Computed values

Nb7C3N4 (P-6m2), B_{C} defect (site 2 of 2), 11.1% B; DFT-r2SCAN; lattice constant a 3.002 Å; lattice constant c 20.06 Å; mean distance from the doped site to its 6 nearest neighbours 2.263 Å; change in volume per atom 0.516 %